Pd3PtAg2S6 (space group P-3m1)
functional: MACE-MPA-0 (machine-learned potential)
energy of mixing from Pd2AgS3 and Pt2AgS3 in the P-3m1 structure: -11.87 meV/atom